{"compound": "β-Si3N4", "space_group": "#176", "system": "point defect As_Si, charge 0, spin 1/2, about Cs symmetry, nucleus: Si with 4 N at 1.68 to 1.73 Å, 3.02 Å from the atom with the most spin, mean of 2 alike", "method": "PBEsol on HSE06 geometries", "remark": "this charge is never the stable one; the isotropic part lacks core polarization", "isotropic hyperfine interaction with the ²⁹Si nucleus [MHz]": -20.5, "anisotropic part b of the silicon-29 hyperfine interaction (where A∥ = a + 2b) [MHz]": -3.19}
{"compound": "diamond cubic Si", "system": "B_Si–Mn_i complex, charge 0, spin 2, about Cs symmetry, nucleus: Si with 4 Si at 2.36 to 2.41 Å and 1 Mn at 2.76 Å, 2.76 Å from the atom with the most spin", "method": "HSE06", "remark": "the isotropic part lacks core polarization", "isotropic hyperfine interaction with the ²⁹Si nucleus [MHz]": -5.80, "anisotropic part b of the silicon-29 hyperfine interaction (where A∥ = a + 2b) [MHz]": -1.41}
{"compound": "4H-SiC", "space_group": "#186", "system": "Si_C–V_C complex, 4H polytype, charge +1, spin 1/2, on the quasi-cubic site of C and the quasi-cubic site of C, about C1 symmetry, nucleus: Si with 4 Si at 2.16 to 2.21 Å, part of the defect, 3.5 Å from the atom with the most spin", "method": "r2SCAN on HSE06 geometries", "remark": "the isotropic part lacks core polarization", "isotropic hyperfine interaction with the ²⁹Si nucleus [MHz]": -6.30, "anisotropic part b of the silicon-29 hyperfine interaction (where A∥ = a + 2b) [MHz]": -4.59}
{"compound": "sinoite (Si2N2O)", "system": "point defect Al_Si, charge 0, spin 1/2, about C1 symmetry, nucleus: Si with 1 O at 1.61 Å and 3 N at 1.71 to 1.76 Å, 1.76 Å from the atom with the most spin, mean of 2 alike", "method": "r2SCAN on HSE06 geometries", "remark": "the isotropic part lacks core polarization", "isotropic hyperfine interaction with the ²⁹Si nucleus [MHz]": 24.3, "anisotropic part b of the silicon-29 hyperfine interaction (where A∥ = a + 2b) [MHz]": 0.15}
{"compound": "alpha-quartz SiO2", "space_group": "#154", "system": "point defect Pt_Si, charge +1, spin 1/2, about C2 symmetry, nucleus: Si with 4 O at 1.59 to 1.68 Å, 3.15 Å from the atom with the most spin, mean of 2 alike", "method": "r2SCAN on HSE06 geometries", "remark": "the ground state is unsure; the isotropic part lacks core polarization", "isotropic hyperfine interaction with the ²⁹Si nucleus [MHz]": 9.45, "anisotropic part b of the silicon-29 hyperfine interaction (where A∥ = a + 2b) [MHz]": -0.27}
{"compound": "zinc-blende Si0.5Ge0.5", "space_group": "#216", "system": "point defect Fe_i, an ordered alloy, charge +1, spin 3/2, about C3v symmetry, nucleus: Si with 4 Ge at 2.38 to 2.44 Å and 1 Fe at 2.50 Å, 2.5 Å from the atom with the most spin", "method": "r2SCAN on HSE06 geometries", "remark": "the isotropic part lacks core polarization", "isotropic hyperfine interaction with the ²⁹Si nucleus [MHz]": 2.79, "anisotropic part b of the silicon-29 hyperfine interaction (where A∥ = a + 2b) [MHz]": 1.17}